When Zn2SnO4 (P4122) with Ti on 25% of the Sn sites (3.1×10²¹ cm⁻³) (periodic array of neutral dopants, at the undoped r2SCAN lattice, no spin-orbit coupling) is calculated with DFT (r2SCAN) (remark: not checked against measurements), the band center of the second-lowest Ti d-derived conduction-band level relative to E_VBM is 5.67 eV, the bottom of the second-lowest titanium d level in the conduction band above the valence band edge is 4.74 eV, the maximum energy of the second-lowest Ti d level within the conduction band above the VBM is 6.35 eV, the fractional occupation of the second-lowest Ti d level in the CB is 0.0 % and the fraction of the second-lowest Ti d conduction-band state localized on Ti is 48 %.